ordered Hf<sub>0.25</sub>Zr<sub>0.75</sub>N [P-6m2], O at the N position (next to 3 Hf and 3 Zr), site fraction 1/16 / DFT (PBE) (remark: doubtful) / substitution energy E<sub>sub</sub>: -1.69 eV
Bi4S3Se3 [Pm] / DFT-LDA (remark: doubtful: it includes the strain energy of another functional's geometry) / E<sub>form</sub>: -0.42 eV atom⁻¹
trigonal Te [P3<sub>1</sub>21], (0001) face, 10.0-Å-thick slab / WC / electron work function: 4.36 eV [expt.: Te (P3121): work function 4.7 eV (contact potential)]
W3S5Se [Cm] / PET-OMAD-S+D3(BJ) (machine-learned potential) / average volume per atom: 16.9 A^3/atom
TiO<sub>2</sub> [P3<sub>1</sub>21], (10-11) face, 7.8-Å-thick slab / DFT (PBEsol) / surface energy γ: 0.28 J/m² [expt.: TiO2 (rutile, P42/mnm): mean surface energy 2.2 J/m² (anhydrous surface)]
ordered Mg<sub>0.6</sub>Zn<sub>0.4</sub>O [R-3m], Cu at the Mg position (site 1 of 2), site fraction 1/12 / DFT (PBE) / net spin magnetic moment per cell: 1.001 μB / maximum site-projected spin moment: 0.568 μB
ordered Ta<sub>0.5</sub>Nb<sub>0.5</sub>Sb [Imm2], (010) face, 11.1-Å-thick slab / DFT (PBEsol) / surface energy γ: 1.94 J/m²
Hg3AsSe3SI [P63mc], sheet, 2 layers / PBEsol+D3(BJ) / electron effective mass: 0.24 m_0
sinoite (Si<sub>2</sub>N<sub>2</sub>O), (110) face, 14.2-Å-thick slab / PET-OMat-S+D3(BJ) (machine-learned potential) / surface energy γ: 2.12 J/m²
ordered PbS<sub>0.5</sub>Se<sub>0.5</sub> [R-3m], (11-20) face, 8.5-Å-thick slab / DFT (PBE) / CBM depth below vacuum: 3.29 eV
ordered CdSe<sub>0.75</sub>Te<sub>0.25</sub> [P3m1], In at the Cd position (site 2 of 4), site fraction 1/16 / r2SCAN meta-GGA / lattice parameter along the a axis: 4.426 Å / c-axis lattice parameter: 14.52 Å / mean dopant–neighbour distance over the 4 closest atoms: 2.786 Å / volume change per atom: 1.109 %
W<sub>3</sub>MoS<sub>4</sub>Se<sub>4</sub> [P-6m2], As at the Se position (next to 3 Mo), site fraction 1/12 / optB86b-vdW (remark: doubtful: it includes the strain energy of another functional's geometry) / substitution energy E<sub>sub</sub>: 1.54 eV
Ru4GeSi3 [R3], neutral Ge vacancy, 32-atom cell, from the pure elements / DFT (PBEsol) / formation enthalpy: 2.54 eV
ZrO<sub>2</sub>, thin (010)-oriented layer, ≈8 Å thick, Zr → W substitution at the outermost Zr sites / DFT (PBE) / average nearest-neighbor distance: 1.974 Å / thickness between the outermost atoms: 6.344 Å / first-neighbor distance from a substitutional site to the film's host atoms: 1.814 Å
FeB-type LaSi [Pnma], (010) face, 7.9-Å-thick slab / DFT (PBE) / average DOS within approximately ±0.2 eV of the Fermi level: 0.702 states/eV per atom
Sr2F3Cl [R3m], (11-20) surface, 6.3 Å film / DFT (PBE) / E<sub>vac</sub> − E<sub>VBM</sub>: 6.13 eV